Computed values

When a single W adatom on the Cu_0.75Ir_0.25 top layer of Cu(100) is calculated with r²SCAN+rVV10 (remark: not checked against measurements; a lower site may have been missed; the adatom is metastable, as it's lower once it enters or rearranges the surface; it may sink or react before it hops; the adatom is partly embedded, or the surface buckles under it; the added element's arrangement is assumed), the barrier for exchange with a surface atom is 0.146 eV.
We ran RPBE on an isolated W adatom on one Au layer pseudomorphic with Ru(0001) (remark: not checked against measurements; the adatom is metastable, as it's lower once it enters or rearranges the surface; functionals disagree on its spin; the added element's arrangement is assumed) and found that its barrier for exchange with a surface atom is 0.161 eV.
We ran RPBE on one adsorbed Pt atom on an Mg(0001) substrate (remark: the same calculation in r2SCAN+rVV10 missed its lab check on barriers; the adatom is metastable, as it's lower once it enters or rearranges the surface) and found that its barrier for exchange with a surface atom is 0.256 eV.